Compound & Symmetry & Case & Theory & Remark & Result & experiment \\
\hline
VO & P4/nmm & +1.5% shear strain between [100] and [001] & HSE06 & - & density of states within about 0.2 eV of the Fermi level 0.419 states/eV per atom; mean Fermi velocity 4.060 10⁵ m/s; energy relative to the unstrained cell -5.926 meV/atom; shear stress -8.111 GPa & - \\
Cs$_{2}$MgC$_{2}$O$_{6}$ & R$\bar{3}$m, no. 166 & - & WC & doubtful: it includes the strain energy of another functional's geometry & formation energy -1.9 eV/atom & - \\
MgSn$_{2}$WO$_{6}$ & R3, no. 146 & - & r2SCAN & doubtful & formation energy -2.0 eV/atom & - \\
CsRbHCl & R3m, no. 160 & biaxially strained by -0.8% in the (0001) plane & evGW0@r2SCAN & - & theoretical smallest direct gap 6.436 eV & - \\
Al$_{5}$P$_{2}$As$_{3}$ & I$\bar{4}$m2, no. 119 & at 3 GPa & r2SCAN+D4 & without LO-TO splitting & highest zone-center phonon frequency 471 cm-1 & - \\
In$_{7}$AsSb$_{6}$ & R3m, no. 160 & - & r2SCAN & - & volume 34 Å³/atom & - \\
YGaAl$_{3}$N$_{5}$ & Imm2, no. 44 & - & LDA & - & theoretical smallest direct gap 2.116 eV & - \\
Sb$_{2}$S$_{2}$Te & R$\bar{3}$m, no. 166 & biaxially strained by +0.75% in the (0001) plane & r2SCAN+D3(BJ) & - & volume 27 Å³/atom & - \\
Cu2ZnSiS4 & Pc & - & HSE12s & - & theoretical band gap 3.4 eV & Cu2ZnSiS4 (α, orthorhombic): band gap = 3.25 eV \\
Sc$_{2}$AlSiGe & Imm2, no. 44 & - & r2SCAN & - & density 4.023 g/cm³; mean distance to the nearest neighbour 2.607 Å; lattice constant a 3.937 Å; lattice constant b 8.076 Å; lattice constant c 5.650 Å; mean distance from the Sc site to its 8 nearest neighbours 2.909 Å & - \\
BaLaZn$_{3}$In & P3m1, no. 156 & - & HSE12 & - & density of states within about 0.4 eV of the Fermi level 0.507 states/eV per atom; shear modulus (Hill average) 18.04 GPa; Young's modulus (Hill average) 46.93 GPa; highest zone-centre vibration of the computed cell 164.6 cm⁻¹; Poisson's ratio (Hill average) 0.301; longitudinal speed of sound in a polycrystal 3.299 km/s & - \\
K$_{2}$CuIrH$_{6}$ & P$\bar{3}$m1, no. 164 & - & PBEsol+SOC & - & formation energy -0.3 eV/atom & - \\
MoNi5 & P-62m & - & vdW-DF-cx & - & volume 11 Å³/atom & - \\
dicalcium cuprate & Immm, no. 71 & - & BEEF-vdW & - & formation energy -2.3 eV/atom & - \\
CdSnGe$_{2}$O$_{6}$ & R3, no. 146 & - & rVV10 & doubtful: it relaxed to a cell whose proportions differ from the given one's by over 8% & mean electron effective mass 0.86 m_e & - \\
RbLiTa$_{2}$O$_{6}$ & Pmm2, no. 25 & - & PBEsol & - & theoretical band gap 2.1 eV & - \\